Calculated properties

Compound	Case	Method	Closest Ru···Ru contact within the cluster [Å]	Shortest distance to a surface Mo atom [Å]	net Bader charge of the cluster [e]	m_s of the cluster (Hirshfeld, net) [μB]	Binding energy of the cluster to the surface, relative to the free cluster in the same frozen geometry (positive if bound) [eV]
3-atom Ru cluster on the Mo(110) surface	lowest-energy flat-lying configuration	r2SCAN+rVV10	2.83	2.35	-1.63	0.0	15.87